cesium silver bismuth iodide double perovskite; HSE06@PBE; calculated band gap: 1.44 eV
RuKOCl₄ in C2/m; r²SCAN+D3(BJ); calculated band gap: 0.00 eV
In₄AlAs₄Bi in Cm; GGA-PBEsol; calculated band gap: 0.00 eV
Bi₄ScSbTe₉ in Cm, nanosheet, 1 layer; HSE06+D3(BJ); calculated band gap: 1.48 eV
NiPdLaGe₂ in P4/nmm, (100) facet, 4.2 Å film; optB88-vdW; calculated band gap: 0.00 eV
Mg₂SSe in I-42d, (110) facet, 12.3 Å film; GGA-PBEsol; calculated band gap: 2.89 eV
Na₂RbCs₃As₂ in P3m1, (11-20) facet, 13.5 Å film; HSE; calculated band gap: 0.47 eV
LuSbI6 in C2, sheet, 1 layer; HISS; calculated band gap: 3.65 eV
Ga3AlAs4 in Fmm2; DD-PBE0; calculated band gap: 1.35 eV [experimental value: Ga0.75Al0.25As (alloy, F-43m): band gap 1.81 eV (film, 300 K, direct, reflectivity)]
Co2Cu5 in C2/m, (100) surface, 8.2 Å film; HSE; calculated band gap: 0.00 eV
Zn₆La₂Ge₃ in P-62m; BEEF-vdW; calculated band gap: 0.00 eV
Ti3Sn in Cmcm, (110) surface, 15.0 Å film; HSEsol; calculated band gap: 0.00 eV
RuMnTa₂ in P4/mmm, (110) facet, 8.7 Å film; LDA (VWN); calculated band gap: 0.00 eV
GaCoMo in F-43m; HISS; calculated band gap: 0.64 eV
Mo₃W₂Nb in Cmmm, (010) facet, 9.5 Å film; HSE; calculated band gap: 0.00 eV
HgSbTeI in Cm, (010) facet, 8.5 Å film; rVV10; calculated band gap: 0.93 eV
SrI2 in R-3m, sheet, 3 layers; r²SCAN+D3(BJ); calculated band gap: 4.35 eV
Ru3RhAl4 in I4/mmm; MS-B86bl; calculated band gap: 0.00 eV
RhKCs₂F₆ in Fm-3m, (110) facet, 9.6 Å film; vdW-DF3-opt2; calculated band gap: 1.74 eV
Ga₂Au, (111) surface slab, about 10 Å thick, with In for the outermost Ga; GGA-PBEsol; calculated band gap: 0.00 eV
Ti₂Ge, (10-10) surface slab, about 12 Å thick, with Ni for the outermost Ti; HSE; calculated band gap: 0.00 eV
Al₁₀Ru₂NbTaTi₂ in I4/mmm; HSE; calculated band gap: 0.00 eV
Pd₃Pt₄Sb in I4/mmm; HSE12s; calculated band gap: 0.00 eV
Rb₂TeCl₄I₂ in I4/m; HSE; calculated band gap: 2.74 eV